DFT results

## Eu3Os4Ge13 in Pm-3n
r²SCAN results
mean atomic volume: 19 Å3/atom

## YCr6Si6 in Amm2
r²SCAN results
mean atomic volume: 14 Å3/atom

## Fe2Pt in C2/m
r²SCAN results
mean atomic volume: 13 Å3/atom

## Y3Mn2Ge7 in Cmmm
r²SCAN results
mean atomic volume: 19 Å3/atom

## SrIn in Cmcm
r²SCAN results
mean atomic volume: 35 Å3/atom

## Mg6Ag5Bi in Immm
r²SCAN results
mean atomic volume: 19 Å3/atom

## zircosulfate (Zr(SO4)2·4H2O)
r²SCAN+rVV10 results
mean atomic volume: 9 Å3/atom

## La2TaO4Cl3 in Pmmn
r²SCAN results
mean atomic volume: 19 Å3/atom